Computed values

Calculations on neutral antisite Ag on the Pt sublattice in tetragonal PtPdAgGa in P4mm (32-atom supercell, elemental reference states) with optB88-vdW (remark: doubtful: it includes the strain energy of another functional's geometry) yield a defect formation energy of 0.89 eV. With r2SCAN+rVV10, we obtain for LaNiBi in F-43m a volume of 24.7 Å³ per atom. Calculations on a Ga-for-Zn substitution (next to 10 Zn) in triclinic MgNiZn$_{11}$ in P$\bar{1}$ (1/22 substitution) with PET-OMat-S (machine-learned potential) (remark: doubtful) yield a substitution energy of 0.26 eV. Calculations on the (110) surface of La4YIn5 in P4/mmm (5.4 Å film) with PBEsol yield a density of states within about 0.2 eV of the Fermi level of 0.872 states/eV per atom.